Calculated properties

[RPBE//rev-vdW-DF2] reaction Mo(PhEt)2* → Mo(PhEt)* + PhEt* on Mo(110) precovered with 4.6 H per nm², 1.75 nm² cell, PhEt: ethylbenzene (remark: the path may rise further; only an estimate, as no saddle converged; the reactant is unbound in this method, so this means little): activation barrier from the adsorbed reactant = 1.19 eV